DFT results

When a freestanding (111)-oriented ZrO2 thin film 6 cation layers thick, cut from the ferroelectric orthorhombic Pca2_1 phase (polar axis c, with 1 × (OH⁻ added on the positive face and H⁺ added on the negative face), doped with 2 N for O and 1 O vacancy per 46 Å² cell, dopants in the outermost cation layer at the polarization's negative face) is calculated with r2SCAN+rVV10 (remark: not checked against measurements; includes a lasting rearrangement of the host), the mean number of cations bound to NH is 3, the mean bond length of NH is 2.32 Å, the mean Bader charge of NH is -1.25 e, the mean number of cations bound to N is 3, the mean bond length of N is 2.110 Å and the mean Bader charge of N is -1.65 e.